First-principles data

At the HSE06-D3//r2SCAN+rVV10 level, benzotriazole adsorbed on Si(111), with one H on each top Si atom (coverage 0.87 per nm², intact) (remark: not checked against measurements) shows an adsorption energy (negative if bound) of -0.54 eV.
According to HSE06-D3//r2SCAN+rVV10, WF6 on α-cristobalite SiO2(101) with 4.9 single silanols per nm² (coverage 0.61 per nm², intact) (remark: the same calculation in r2SCAN+rVV10 missed its lab check) has an adsorption energy (negative if bound) of -0.40 eV.
At the r2SCAN+rVV10//rev-vdW-DF2 level, adsorbed CO on Mo(321) with preadsorbed N at 10.8 atoms/nm² (1.11 nm² cell) (remark: the same calculation in rev-vdW-DF2 missed its lab check on clean surfaces; the surface itself rearranges; the layer rearranges into a lower form than its reference; the search may have missed a lower arrangement of the layer) shows an adsorption energy (negative if bound) of -1.77 eV and a change in adsorption energy from the clean surface (positive if weaker) of 0.65 eV.
According to RPBE-D3//r2SCAN+rVV10, SiH2(NHtBu)2 adsorbed on bare monoclinic HfO2(-111) (coverage 0.76 per nm², intact) (remark: not checked against measurements; at best metastable, as a reacted form is lower in r2SCAN+rVV10) has an adsorption energy (negative if bound) of -1.98 eV.
At the ωB97M-V//r2SCAN+rVV10 level, acetone adsorbed on hydroxylated α-Al2O3(0001), with 15.3 bridging OH per nm² (coverage 0.73 per nm², intact) (remark: not checked against measurements) shows an adsorption energy (negative if bound) of -0.65 eV.
At the rev-vdW-DF2 level, TaCl5 adsorbed on the clean Ru(0001) surface (coverage 0.99 per nm², intact) (remark: the same calculation in r2SCAN+rVV10 missed its lab check) shows an adsorption energy (negative if bound) of -3.57 eV.
According to optB88-vdW//rev-vdW-DF2, O2 adsorbed on the Ir (111) facet (remark: the same calculation in rev-vdW-DF2 missed its lab check) has an adsorption energy (negative if bound) of -1.61 eV and a formation energy (against H2O(g) and H2(g)) of 3.16 eV.
According to RPA@PBEsol//r2SCAN+rVV10, the HBr/β-Si3N4(0001) adsorption system with site densities of 6.0 per nm² for NH2 and 6.0 per nm² for NH (coverage 0.67 per nm², intact) (remark: not checked against measurements; at best metastable, as a reacted form is lower in r2SCAN+rVV10) has an adsorption energy (negative if bound) of -0.12 eV.
At the r2SCAN+rVV10//rev-vdW-DF2 level, SiI3N(C(CH3)(NCH3))(CH3) adsorbed on Ru/Si-terminated CsCl-type RuSi(110) (remark: the same calculation in rev-vdW-DF2 missed its lab check; a lower, chelated state may have been missed) shows an adsorption energy (negative if bound) of -1.32 eV and a formation energy (against CH4(g), NH3(g), SiH4(g), HI(g) and H2(g)) of 1.02 eV.
At the r2SCAN+rVV10//rev-vdW-DF2 level, SiFI3 adsorbed on Si-terminated tetragonal MoSi2(112) (remark: the same calculation in rev-vdW-DF2 missed its lab check; an adsorbate has partly split) shows an adsorption energy (negative if bound) of -1.74 eV and a formation energy (against HF(g), SiH4(g), HI(g) and H2(g)) of -5.07 eV.